Computed values

When a substitutional sodium impurity at the titanium site (Na(Ti)) in hexagonal Ti3SiC2 in P63/mmc (most favorable crystallographically distinct site) is calculated with PBEsol on r²SCAN geometries (remark: not checked against measurements), the dissolution energy of Na with elemental bulk Na and Ti as reference states is 4.95 eV. When the magnesium-tungsten pair (Mg(Hf)–W(Hf)) in baddeleyite-type HfO2 (ground-state configuration in each charge state) is calculated with hybrid DFT (HSE06) (remark: the supercell may bias an open shell's anisotropy; not checked against measurements), the linear strain dependence of the formation energy under in-plane biaxial tension on (001), defect charge -1, Fermi level pinned at the valence band edge is 75 meV/% and the rate of change of formation energy with axial tensile strain, stress applied along [100] only, charge -1, electron chemical potential at the valence band maximum is -8 meV/%. We ran r²SCAN+rVV10 on the band of the symmetric Al-C stretch of CH3 bonded to Al (the lower in wavenumber of 2 such; one mode per cell) at the reacting site after the step O-SiMe3* + Al2Me6 → O-Al2Me5* + SiMe4 (earlier: SiMe3(NMe2) binds at O-H and loses NMe2 as HNMe2) on SiO2(101) (α-cristobalite, 4.9 single silanols/nm²) (1.6 nm² supercell) (remark: the product may have lower forms; less sure, as it couples to atoms that were held) and found that its portion of the band attributable to the stated motion is 77 %. When the reaction Si-O + H2 → Si-H + H-O of one molecule with one Si-O bond in a-MgSiO3 (encounter complex at a typical 1.68 Å bond, attacked Si 4-fold coordinated by O, leaving O bound to 2 Si and 1 Mg at 90° and 154° to the bond) is calculated with r²SCAN+rVV10 (remark: a learned potential made the glass), the Si–O distance (attacked atom to leaving atom) is 1.68 Å, the Si–H attack distance (target atom to the attacking atom of the molecule) is 3.50 Å, the attacking hydrogen–transferred hydrogen separation is 0.75 Å and the d(O_leaving–H_transferred) is 3.85 Å. We ran PBEsol on rescaled r²SCAN geometries on a substrate-free layer, 0.78 nm thick, parallel to the (110) plane of cubic TaN in Fm-3m (5-layer slab) (remark: not checked against measurements) and found that its excess energy with respect to bulk at 0 K is 0.395 eV/atom and its excess energy normalized by the nominal surface area at 0 K is 2.34 J/m^2. We ran r²SCAN ΔSCF on r²SCAN+rVV10 geometries on an Al atom (in C6H19AlN3; bonded to 3 N, and to O of the surface) of reacted Al(NMe2)3 (turned into C6H19AlN3 (with H from the slab, on O)) on (OH + H)/Si(100)-(2×1) (one pair per dimer, all OH on one side of the row) (coverage 0.85 × 10¹⁴ cm⁻²) (remark: not checked against measurements; the surface is metastable, as it has a lower form; other products may be lower) and found that its core-level Al 2p3/2 binding-energy shift (relative to Al bonded to 3 N in gaseous Al(NMe2)3) is -0.68 eV, its initial-state part of the Al 2p3/2 shift (relative to Al bonded to 3 N in gaseous Al(NMe2)3) is 0.43 eV and its final-state (screening) part of the Al 2p3/2 shift (relative to Al bonded to 3 N in gaseous Al(NMe2)3) is -1.11 eV. We ran LAK ΔSCF on r²SCAN geometries on an O atom (neighbours Ga at 1.82 Å (which has 4 O), Ga at 1.84 Å (5 O), Ga at 2.34 Å (4 O); 2.8 Å from the defect) at an O vacancy (charge 0; the missing O was bonded to 3 Ga; nearest metals Ga at 1.7 Å, Ga at 1.7 Å, Ga at 2.1 Å, Ga at 3.1 Å and Ga at 3.2 Å) in amorphous Ga2O3 (remark: not checked against measurements; a learned potential made the glass) and found that its oxygen 1s core-level binding energy minus its mean value in the film without defects is -0.82 eV. When charge-compensated La/Sc co-doped polar orthorhombic ZrO2 (Pca2_1) with La on 6.25% and Sc on 6.25% of cation sites and vacancies on 3.12% of O sites (fully relaxed (zero stress), one Zr28La2Sc2O62 SQS realization, single ferroelectric domain, Voigt axes 1 ∥ long lattice vector and 3 ∥ P counted from fluorite) is calculated with r²SCAN+rVV10 (remark: not checked against measurements; a more distorted form of the stress-free polar phase is lower), the stiffness coefficient C11 is 333 GPa, the stiffness coefficient C22 is 348 GPa, the stiffness coefficient C33 is 355 GPa, the stiffness coefficient C23 is 123 GPa, the stiffness coefficient C13 is 112 GPa and the stiffness coefficient C12 is 136 GPa. We ran DFT (PBEsol) on the band of the Si-N stretch of NH2 bonded to Hf and Si (mixed with the motion of the slab's own bonds; 5 modes per cell) at the reacting site before the step N-HfCl3* + N2H4 → N-HfCl2(NHNH2)* + HCl (earlier: HfCl4 binds at N-H and loses Cl as HCl) on (0001) surface of β-Si3N4 bearing 6.0 NH2 and 6.0 NH per square nanometer (1.5 nm² supercell) (remark: such values missed their lab check in r2SCAN+rVV10) and found that its harmonic band position averaged over modes with intensities as weights is 783 cm-1. We ran hybrid DFT (HSE06) on a substitutional rhodium impurity at the aluminum site (Rh(Al)) in α-Al2O3 (charge -3, spin 1/2, about C1 symmetry, nucleus: Al with 3 O at 1.78 Å, 2.29 Å from the atom with the most spin) (remark: this charge is never the stable one; the isotropic part lacks core polarization) and found that its isotropic component of the aluminum-27 hyperfine interaction is -56.0 MHz and its b(²⁷Al) = (A∥ − A_iso)/2 is -1.53 MHz. When thermal ALD of CoSi2 on Si-terminated CoSi2(111) from CoCp(CO)2, then SiH2Cl2 (doses: 10 Pa for 2 s then 100 Pa for 10 s, with 5 s purges) is calculated with a mean-field microkinetic model on r²SCAN+rVV10//rev-vdW-DF2 (worse than guessing on published processes) (remark: this model missed its lab check; growth from the precursor alone may be false; the model has no sink for the precursor's carbon, so any that stays limits growth; some by-products' volatility is assumed; no growth of CoSi2, with solid C favoured; that may be false, as this functional puts deposition too far uphill), the net growth per cycle (GPC) of Co at 400 °C is 0.044 atoms/nm² and the net growth per cycle (GPC) of Si at 400 °C is 0.10 atoms/nm². When the elementary step H2O* → OH* + H* at the Si/Ti-terminated (0001) surface of Ti5Si3 is calculated with harmonic transition-state theory on optB88-vdW//rev-vdW-DF2 (remark: the same calculation in rev-vdW-DF2 missed its lab check on barriers; the program warned about an electronic state), the decadic logarithm of the forward rate coefficient in s⁻¹ at 200 °C is 10.7, the decadic logarithm of the forward rate coefficient in s⁻¹ at 300 °C is 11.0, the decadic logarithm of the forward rate coefficient in s⁻¹ at 400 °C is 11.2, the base-10 logarithm of the per-site reverse rate constant in s⁻¹ at 300 °C and unit coverages is -13.4 and the log₁₀ of the surface reaction probability per collision from the gas phase at 300 °C is 0.0. When the magnesium-magnesium pair (Mg(In)–Mg(In)) in bixbyite In2O3 (defect charge -1, S = 1/2, In positions (6 × O, d_avg = 2.18 Å) and (6 × O, d_avg = 2.19 Å), ~C1 point symmetry) is calculated with r²SCAN on HSE06 geometries (remark: this charge is never the stable one), the net unpaired spin on all indium atoms combined is -0.01 electrons, the net unpaired spin on all magnesium atoms combined is -0.01 electrons and the net unpaired spin on all oxygen atoms combined is 1.03 electrons. When a substitutional osmium impurity at the aluminum site (Os(Al)) in wurtzite AlN in P63mc (charge +3, spin 1, about C3v symmetry, nucleus: Al with 4 N at 1.86 to 2.01 Å, 3.23 Å from the atom with the most spin, mean of 3 alike) is calculated with PBEsol on HSE06 geometries (remark: the isotropic part lacks core polarization), the isotropic component of the aluminum-27 hyperfine interaction is 3.69 MHz and the b(²⁷Al) = (A∥ − A_iso)/2 is 1.75 MHz. When a random distribution of Ag on the Al sublattice of cubic AlNi in Pm-3m (c = 6.1/100 per lattice site, or 12% relative to Al sites only) is calculated with DFT (PBEsol), the RMS atomic displacement from lattice sites is 0.09 Å and the ε_max, largest principal strain against the volume-matched perfect crystal, in any cell, ±2 pp is 0.8 %. When a Ga atom (bonded to 4 O; to 5 O without the defect; 3.88 Å from the defect) at an O vacancy (charge 0; the missing O was bonded to 1 In and 2 Ga; nearest metals Ga at 1.3 Å, Ga at 1.4 Å, In at 2.6 Å, Ga at 3.3 Å and In at 3.7 Å) in a-In-Ga-O (cation ratio In:Ga = 1:5) is calculated with DFT (r2SCAN) (remark: not checked against measurements; a learned potential made the glass; with the core hole its sign may differ), the initial-state Ga 1s core-level shift (CLS) from the mean Ga binding energy in the defect-free film is 0.29 eV and the initial-state Ga 1s core-level shift (CLS) from the same atom's binding energy in the pristine structure is 0.30 eV. We ran DFT (r2SCAN) on hexagonal AlV2C in P63/mmc (MAX structure, stretched along [10-10] with every other stress component held at zero) and found that its true stress at 1% elongation is 3.06 GPa, its true stress at 2.5% elongation is 7.42 GPa, its true stress at 5% elongation is 13.9 GPa, its true stress at 7.5% elongation is 19.4 GPa, its true stress at 10% elongation is 23.5 GPa and its true stress at 12.5% elongation is 26.3 GPa. We ran r²SCAN+rVV10 on zinc blende BeO with Mg on 4.17% of the cation sites (stress-free, one quasi-random Be46Mg2O48 cell) and found that its average volume per cation is 13.98 Å3. We ran DFT (r2SCAN) on Cu substituting for Co at the coincidence interface of Si-terminated CoSi2(111) with Ru(0001) (one solute atom per 0.86 nm², matched at 7:13 surface cells, rotated by 5.2°, Ru strained by 2% and 2%) (remark: this method missed its lab check; an idealized interface, with no sites tried inside the Ru; the conductor would break within itself first) and found that its Rice-Wang change in work of separation per solute atom, solute on the Ru fracture surface (negative if embrittling) is 1.17 eV and its W_sep(segregated) − W_sep(clean), solute on the Ru free surface is 0.22 J/m^2. We ran a mean-field microkinetic model on RPBE//rev-vdW-DF2 (worse than guessing on published processes) on thermal ALD of CuAl2 on Al-terminated θ-CuAl2(001) from Cu(hfac)2, then AlH(CH3)2 (doses: 10 Pa for 2 s then 100 Pa for 10 s, with 5 s purges, hfac: hexafluoroacetylacetonate) (remark: this model missed its lab check; the precursor already loosens a ligand as it lands; the model has no sink for the precursor's carbon, so any that stays limits growth; saturation is unsure, as dense layers rebuild the surface; the cycles deposit an excess of the co-reactant's metal, with solid Al2O3 favoured; the co-reactant alone keeps depositing its own metal; not yet steady) and found that its net growth per cycle (GPC) of Al at 300 °C is 270 atoms/nm² and its net growth per cycle (GPC) of Cu at 300 °C is 0.025 atoms/nm². We ran DFT (r2SCAN) on an In atom (bonded to 5 O; 3.98 Å from the defect) at an O vacancy (charge 0; the missing O was bonded to 2 In and 1 Ga; nearest metals Ga at 1.5 Å, In at 1.9 Å, In at 2.4 Å, In at 3.2 Å and Ga at 3.3 Å) in a-In-Ga-O (cation ratio In:Ga = 2:1) (remark: not checked against measurements; a learned potential made the glass; with the core hole its sign may differ) and found that its initial-state In 1s core-level shift (CLS) from the mean In binding energy in the defect-free film is -0.07 eV and its initial-state In 1s core-level shift (CLS) from the same atom's binding energy in the pristine structure is -0.01 eV. When interstitial hydrogen (H(i)) in alpha-CaF2 (N↑ − N↓ equivalent to 0 μB at q = +1 and 1 μB at q = 0) is calculated with DFT (r2SCAN) (remark: one charge is never the lowest (negative U); one vibration describes it poorly; such barriers missed their lab check, and real ones can be far lower), the classical hole-capture energy barrier from the crossing of the configuration-coordinate curves, initial charge 0 is 0.05 eV. We ran DFT (r2SCAN) on the SiO2/Si(001) interface with a Si dangling bond backed by two Si and one O (model 3) (0.7 Å into the Si from interface 2, total charge -1, reaction: Si-H → bare Si + H in a nearby bond) (remark: one path at one site in one model; more than one step, with one saddle converged; the same calculation in HSE06 missed its lab check) and found that its energy of the transition state relative to the neutral passivated site alone and an electron at the conduction edge of Si is 3.11 eV. When a substitutional osmium impurity at the magnesium site (Os(Mg)) in periclase (MgO) (charge +3, spin 3/2, about Oh symmetry, nucleus: O with 6 Mg at 2.08 to 2.14 Å, 3.6 Å from the atom with the most spin, mean of 8 alike) is calculated with r²SCAN on HSE06 geometries, the electric quadrupole interaction constant eQV_zz/h of O-17 is -0.07 MHz and the spin-up minus spin-down electron count in the atom's Voronoi cell is 0.004 electrons.